DFT results

| Crystal | Space group | System | Theory | Magnetic moment per atom [μB per atom] | measured |
|---|---|---|---|---|---|
| beta-FeB | - | +2% (001) biaxial strain, out-of-plane dimension fixed | revPBE | 0.66 | unstrained FeB (Pnma): saturation moment per atom 0.56 μB (extrapolated to 0 K) |
| Ni-Mn-Ga compound Ni2MnGa | No. 225 | +1% biaxial strain parallel to (001) | WC | 1.03 | unstrained Ni2MnGa (Fm-3m): saturation moment per atom 1.05 μB |
| Cu6MnV2F18 | P-3m1 | - | DFT-r2SCAN | 0.18 | - |
| CoClBr | - | sheet | DFT-PBE | 1.00 | - |